DFT results

Q: What does r²SCAN-L give for a slab model of the (001) surface of Y3Sc2 (thickness ≈ 8 Å, indexed as {11-21} in the underlying hexagonal cell)?
A: The work function is 3.1 eV.

Task: estimate the DFT (r2SCAN) result for a Si_P center in In3GaPSb3 (R3m) (substitution level 1/4).
Answer: unit-cell edge length a 4.430 Å, unit-cell edge length c 44.04 Å, average distance from the impurity site to the 4 nearest atoms 2.601 Å and volume change per atom 0.020 %

Q: What does r²SCAN+SOC give for a neutral Pd_Sc center (next to 8 Pd and 6 Sc) in Sc4IrPd3 (P4/mmm) (32 atoms/cell)?
A: The average DOS within approximately ±0.4 eV of the Fermi level is 0.565 states/eV per atom.

Q: What does SOGGA give for LaRuIrP2 (100) (P4/nmm) (d_slab = 8.4 Å) (remark: doubtful: it includes the strain energy of another functional's geometry)?
A: The surface energy is 1.7 J m⁻².

Task: estimate the PBE0-1/3 result for a neutral V_Sc center (site 2 of 3) in Sc6InAlN8 (P-42m) (32 atoms/cell).
Answer: theoretical energy gap between occupied and unoccupied states 0.000 eV

Q: What does r²SCAN+D3(BJ)-ATM give for Cu4Ga3AlO8 (P-3m1) (remark: doubtful: it includes the strain energy of another functional's geometry)?
A: The enthalpy of formation is -1.7 eV per atom.

Task: estimate the PET-OMat-S+D3(BJ) (machine-learned potential) result for Zr2TiS4Se2 (Cm).
Answer: K0 40 GPa

Q: What does r²SCAN+D3(BJ) give for an Al_Os center in Li2OsCl6 (R-3) (substitution level 1/4) (remark: doubtful)?
A: The average DOS within approximately ±0.4 eV of the Fermi level is 0.199 states/eV per atom.

Q: What does DFT (PBEsol) give for LaPtSbO6 (11-20) (P312) (d_slab = 7.9 Å)?
A: The electron affinity is 5.3 eV.

Task: estimate the HISS result for a P_S center (site 1 of 3) in Ba2HfS4 (P2_1/m) (substitution level 1/16).
Answer: theoretical energy gap between occupied and unoccupied states 1.713 eV, net spin magnetic moment per cell 1 Bohr magnetons and largest local spin magnetic moment μ_spin 0.495 Bohr magnetons

Task: estimate the r²SCAN+D3(BJ)-ATM result for the (100) surface of Ti2Pd2Ag (P4/mbm) (7.4 Å film).
Answer: average DOS within approximately ±0.2 eV of the Fermi level 1.238 states/eV per atom

Q: What does DD-RSH-CAM give for Ge substituting for P (next to 4 Ga) in Ga5AlP4Sb2 (Pmm2) (1 in 8) (remark: doubtful)?
A: The net spin magnetic moment per cell is 0.500 Bohr magnetons and the largest local spin magnetic moment μ_spin is 0.057 Bohr magnetons.

Q: What does rVV10 give for Zr2SnPt3Se6Te6 (Cm)?
A: The D_calc is 7.412 g/cm³, the mean NN distance is 2.732 Å, the unit-cell edge length a is 35.80 Å, the lattice parameter b is 3.953 Å, the unit-cell edge length c is 6.854 Å and the angle β between the conventional lattice vectors a and c is 100.8 deg.

Q: What does DFT (LDA) give for a neutral V_Al center (site 2 of 3) in Ni2AgAl3 (P3m1) (supercell size: 24 atoms, reference: pure elements) (remark: doubtful: it includes the strain energy of another functional's geometry)?
A: The formation energy is 2.0 eV.

Q: What does MACE-MPA-0 (machine-learned potential) give for a neutral V_Si center in ScMnRuSi2 (I-4m2) (supercell size: 25 atoms, reference: pure elements)?
A: The formation energy is 2.9 eV.

Q: What does hybrid DFT (HSE06) give for a neutral V_Se center (site 2 of 4) in Cd4ZnSe4Te (Cm) (30 atoms/cell)?
A: The theoretical widest gap in the density of states around EF is 1.812 eV and the theoretical energy gap between occupied and unoccupied states is 1.812 eV.

Task: estimate the DFT (PBEsol) result for LaRhPdGa2 (P4/nmm).
Answer: lowest q = 0 optical phonon frequency ν_opt (minus sign if imaginary) 54.44 cm^-1

Q: What does hybrid DFT (HSE06) give for a neutral V_P center (next to 1 Al and 3 In) in In4Ga3AlP8 (Cm) (32 atoms/cell)?
A: The theoretical energy gap between occupied and unoccupied states is 0.000 eV.

Q: What does DFT (PBEsol) give for In3AlGaP2As3 (Pm)?
A: The enthalpy of formation is -0.2 eV per atom.

Task: estimate the DFT (PBEsol) result for MnFe2Ga (Immm).
Answer: Hill-averaged Poisson ratio 0.343, vL (polycrystal) 5.234 km s⁻¹, transverse acoustic velocity vT in polycrystalline form 2.560 km s⁻¹ and elastic Debye temperature θD 378.6 K

Q: What does DFT (LDA) give for a neutral S interstitial in Zr3S (P1) (32-atom cell, S-rich) (remark: doubtful: it includes the strain energy of another functional's geometry)?
A: The formation energy is -1.9 eV.

Q: What does DFT (PBEsol) give for dicobalt carbide (110) (Pnnm) (d_slab = 9.1 Å)?
A: The surface energy is 2.6 J m⁻².

Q: What does DFT (PBEsol) give for a Cd_La center in fergusonite lanthanum niobate (C2/c) (substitution level 1/4) (remark: doubtful: the moment doesn't fit the electron count, so bands are partly filled on this k-mesh)?
A: The net spin magnetic moment per cell is 0.790 Bohr magnetons and the largest local spin magnetic moment μ_spin is 0.081 Bohr magnetons.

Q: What does hybrid DFT (HSE06) give for Ge2Si7C (R3m) (remark: doubtful: it includes the strain energy of another functional's geometry)?
A: The enthalpy of formation is 0.2 eV per atom.

Task: estimate the DFT (r2SCAN) result for ScInAl2N4 (C2/m).
Answer: atomic volume 10 Å³ per atom

Q: What does hybrid DFT (HSE06) give for La2Ni4GeP3 (P-4m2)?
A: The average DOS within approximately ±0.4 eV of the Fermi level is 0.379 states/eV per atom.

Task: estimate the r²SCAN+rVV10 result for W4SnS10 (Cm).
Answer: theoretical electronic band gap 0.0 eV

Q: What does hybrid DFT (HSE06) give for a neutral V_Sb center in PdCu4Sb (F-43m) (24 atoms/cell)?
A: The average DOS within approximately ±0.4 eV of the Fermi level is 0.291 states/eV per atom.

Q: What does HISS give for a two-dimensional (2D) nanosheet of InGa5Te3Se3 (remark: doubtful)?
A: The ionization energy is 6.0 eV.

Task: estimate the hybrid DFT (HSE06) result for CuCdGaS3 (Cm).
Answer: theoretical widest gap in the density of states around EF 1.414 eV and theoretical energy gap between occupied and unoccupied states 1.414 eV

Q: What does TASK give for the (110) surface of SrBiBS4 (C2/m) (11.2 Å film)?
A: The electron affinity is 2.8 eV.

Task: estimate the SCAN result for high-pressure clinoenstatite (MgSiO3) (C2/c).
Answer: theoretical widest gap in the density of states around EF 5.503 eV and theoretical energy gap between occupied and unoccupied states 5.503 eV
Measurements on MgSiO3 (enstatite, Pbca) find a band gap of 8.8 eV (300 K, normal-incidence specular reflectance).